Simulation summary

formula; space group; system; theory; remark; result
(11-20) B3P2As surface; No. 156; 9.8 Å thick film; SCAN; -; electron affinity χ 4.94 eV
(100) Sc3Pd2 surface; No. 127; 10.9 Å thick film; PBEsol+DMFT; -; theoretical band-gap energy 0.00 eV
Na3AgAl2B2S8; C2; -; DFT-PBEsol; -; formation energy -0.86 eV per atom
Pd7ZnAs2Te2; No. 12; Pd-site Pt (Pt(Pd)) (6-fold site), sublattice concentration 1/28; hybrid DFT (HSE06); -; density of states N(E) averaged over approximately E_F ± 0.4 eV 0.322 states/eV per atom
(110) LaCN2F surface; No. 11; 12.6 Å thick film; hybrid DFT (HSE06); -; electron affinity χ 1.84 eV
VCo2Si3; No. 160; Co-site Ir (Ir(Co)) (next to 5 Si and 3 V), sublattice concentration 1/8; AM05; doubtful: it includes the strain energy of another functional's geometry; substitution energy 0.28 eV
sodium tetrabromogallate; No. 62; neutral missing Na atom (V(Na)), 24-atom simulation cell; DFT (LDA); doubtful: the moment doesn't fit the electron count, so bands are partly filled on this k-mesh; "M_tot per cell 0.769 μB; maximum atom-resolved spin moment 0.101 μB"
Ag2Al; No. 189; neutral antisite Al on the Ag sublattice (Al(Ag)) (12-fold site), 27-atom simulation cell; hybrid DFT (HSE06); doubtful; density of states N(E) averaged over approximately E_F ± 0.4 eV 0.260 states/eV per atom
Mn2FeCo; No. 25; Mn-site Re (Re(Mn)) (next to 2 Co, 4 Fe and 6 Mn), sublattice concentration 1/16; DFT-PBEsol; -; substitution energy 0.30 eV
Sr2AgGa; Amm2; (010) surface, 9.1 Å film; HISS; -; work function Φ 2.82 eV
Nb2WReSe8; No. 25; Se-site Sb (Sb(Se)) (site 3 of 4), sublattice concentration 1/16; PET-OMat-S (machine-learned potential); doubtful: it includes the strain energy of another functional's geometry; substitution energy 0.97 eV
(010) Ti6TaIn5 surface; No. 65; 19.7 Å thick film; hybrid DFT (HSE06); -; density of states N(E) averaged over approximately E_F ± 0.2 eV 0.749 states/eV per atom